At the LAK with a full core hole on r2SCAN geometries level, an O atom (neighbours Zn at 2.00 Å (which has 5 O), In at 2.04 Å (5 O), In at 2.05 Å (5 O)) in low-density amorphous InGaZnO₄ (5.24 g/cm³) (quenched structure 2, no defects, broadening of 1 eV, energy axis shifted so the ZnO peak matches experiment) (remark: not checked against measurements; a learned potential made the glass) shows a peak cross-section of the O K-edge absorption (1st of 3 peaks) of 0.90 Mb, a peak cross-section of the O K-edge absorption (2nd of 3 peaks) of 0.66 Mb and a peak cross-section of the O K-edge absorption (3rd of 3 peaks) of 0.52 Mb.